DFT results

According to HSE06, Tl4Zr2Si3O12 in R-3c has a theoretical bandgap energy of 3.25 eV.
At the BEEF-vdW level, Ca20Si8O33(CO3)3 in P1 shows a V/N of 13.9 Å³ per atom.
At the r2SCAN level, TaW2ReAs in P4/nmm shows a ρ_calc of 16.72 g/cc, a cohesive energy of 6.99 eV/atom and a DOS at E_F of 0.499 per eV per atom.
According to r2SCAN, Ni2Rh3Si3 in Pbam has a V/N of 12.5 Å³ per atom.
According to r2SCAN+rVV10, CaMg2Se3 in P-3m1 has a shear modulus G of 41 GPa and an E of 102 GPa.
At the the study of a defect (r2SCAN+rVV10, against HSE06's band edges, with one trapped carrier's self-interaction removed) level, N on O's site in HfZr3Sn4O12 in P1 shows a defect formation energy (DFE) with E_F at the center of the band gap, under defect-favoring growth conditions of 1.50 eV.
According to the study of adsorption in HSE06+D4 (starting from r2SCAN's structures), the (10-116) facet of RbK2NaIn4O8 in R-3m has a CO adsorption energy (HSE06+D4) of -0.94 eV.
At the PET-MAD, on a structure that it relaxed and DFT didn't level, the (10-10) facet of Li2ThI6 in P-31c (slab: large) shows an adsorption energy E_ads of CO (structure optimized and energy computed with a machine-learning interatomic potential) of -0.30 eV.
At the PBEsol level, H in an interstitial position in MgCd2BeTe4 in I-4 shows a ΔV_rel(H_i) of -2.2 Å3 and a Δμ_tot of the cell upon incorporation of a single H atom of 0.00 μB.
According to r2SCAN, NiAg4Au11 in I4/mmm has a ΔE_f of -0.02 eV/atom.
According to r2SCAN, Pd2AuAl in P4/mbm has a ΔE_f of -0.60 eV/atom.
At the r2SCAN+rVV10 level, Ag2HfCl6 in P-31m shows a theoretical bandgap energy of 3.00 eV.